Simulation summary

| crystal | symmetry | method | result |
|---|---|---|---|
| Cd3Hg3Se2STe3 | Cm | GGA-PBEsol | mean nearest-neighbour (NN) distance of selenium for a coordination number of 4 2.688 Å; mean nearest-neighbour (NN) distance of sulfur for a coordination number of 4 2.582 Å |
| MgCdZn2Se3S | Cm | GGA-PBEsol | mean nearest-neighbour (NN) distance of selenium for a coordination number of 4 2.512 Å; mean nearest-neighbour (NN) distance of sulfur for a coordination number of 4 2.437 Å |
| Ti2CTeSe | Cmcm | rev-vdW-DF2 | mean nearest-neighbour (NN) distance of selenium for a coordination number of 4 2.645 Å |
| Nb4P4Se3S | C2 | GGA-PBEsol | mean nearest-neighbour (NN) distance of selenium for a coordination number of 4 2.686 Å; mean nearest-neighbour (NN) distance of sulfur for a coordination number of 4 2.628 Å |